At the GGA-PBEsol level, V5Pd7 [C2/m, no. 12] shows an average volume per atom of 13.8 A^3/atom.